Simulation summary

## AgBi(CO$_3$)$_2$ (C2/c)
r²SCAN results
number of electrons in occupied 4d states per Ag atom: 9.9
VBM-referenced center of mass of the occupied Ag 4d partial DOS: -1.54 eV
number of electrons in occupied 6s states per Bi atom: 1.9
VBM-referenced center of mass of the occupied Bi 6s partial DOS: -8.90 eV
number of electrons in occupied 6p states per Bi atom: 1.2
VBM-referenced center of mass of the occupied Bi 6p partial DOS: -5.49 eV

## Ni2RhSb (C2/m)
r²SCAN results
net magnetic moment μ: 0.0 μB/atom

## AlB2-type CaGa$_2$
r²SCAN results
Re(ε) at 633 nm: 3.3
absorptive part ε$_2$ of the complex permittivity for 633 nm light: 26

## BaAg2SiSe3S (Cm)
r²SCAN+rVV10 results
VBM-referenced center of mass of the occupied Se 4p partial DOS: -3.41 eV
number of electrons in occupied 3p states per S atom: 4.9
VBM-referenced center of mass of the occupied S 3p partial DOS: -3.84 eV

## Ni2Pt3O8 (C2/m)
r²SCAN+U results
hull distance: 52 meV atom⁻¹
crystallographic density D$_x$: 9.40 g/cm^3
formation energy with SOC: -0.848 eV/atom

## La4YAg5 (P4/mmm)
r²SCAN results
electric field gradient V$_{zz}$ at Y: 3.34 ×10²¹ V/m²
Y quadrupolar asymmetry parameter η$_Q$: 0.00

## Zr$_4$MnBi$_2$ (I4/mcm)
r²SCAN results
magnitude of e²qQ/h at the Mn site: 7.81 MHz
position of the highest-frequency peak in the manganese NQR spectrum: 2.34 MHz
electric field gradient V$_{zz}$ at Bi: 19.7 ×10²¹ V/m²
Bi quadrupolar asymmetry parameter η$_Q$: 0.32
magnitude of e²qQ/h at the Bi site: 201 MHz
position of the highest-frequency peak in the bismuth NQR spectrum: 33.2 MHz

## LiPbF3 (R3c)
r²SCAN results
G: 26.0 GPa
elastic modulus: 64.6 GPa
Poisson's ratio: 0.24
crystallographic density D$_x$: 7.34 g/cm^3
bulk modulus −V(∂P/∂V): 41.4 GPa
universal anisotropy: 0.44

## Ba3Ag4Ga2 (C2/m)
r²SCAN results
net magnetic moment μ: 0.1 μB/atom

## BiTiTeO$_6$ (P$\bar{3}$1c)
r²SCAN results
number of electrons in occupied 6s states per Bi atom: 1.8
VBM-referenced center of mass of the occupied Bi 6s partial DOS: -10.11 eV
number of electrons in occupied 6p states per Bi atom: 1.2
VBM-referenced center of mass of the occupied Bi 6p partial DOS: -5.96 eV
number of electrons in occupied 3d states per Ti atom: 2.0
VBM-referenced center of mass of the occupied Ti 3d partial DOS: -4.88 eV

## Ba$_2$Mg$_3$AlSn$_4$ (P$\bar{4}$m2)
r²SCAN results
Fermi-level density of states g(E$_F$) in the presence of SOC: 0.19 per eV per atom

## HoAuSn (P6$_3$mc)
r²SCAN results
Ho 5d partial density of states at the Fermi level per eV per Ho atom: 0.20
Au 5d partial density of states at the Fermi level per eV per Au atom: 0.034
Sn 5s partial density of states at the Fermi level per eV per Sn atom: 0.004
Sn 5p partial density of states at the Fermi level per eV per Sn atom: 0.069